Calculated properties

| formula | symmetry | case | method | remark | isotropic ²⁷Al hyperfine coupling a [MHz] | axial ²⁷Al hyperfine coupling b (A∥ = a + 2b) [MHz] |
|---|---|---|---|---|---|---|
| α-Al₂O₃ | R-3c, rhombohedral | defect pair of aluminum-site calcium and oxygen-site chlorine (Ca_{Al}–Cl_{O}), charge +2, spin 1, about C1 symmetry, nucleus: Al with 6 O at 1.80 to 2.11 Å, 5.9 Å from the atom with the most spin | r2SCAN on HSE06 geometries | the isotropic part lacks core polarization | -9.92 | 0.24 |
| AlN | - | defect pair of aluminum-site scandium and a native nitrogen interstitial (Sc_{Al}–Nᵢ), charge 0, spin 1/2, about Cs symmetry, nucleus: Al with 5 N at 1.88 to 2.03 Å, 2.01 Å from the atom with the most spin | DFT-HSE06 | the isotropic part lacks core polarization | -43.3 | 1.58 |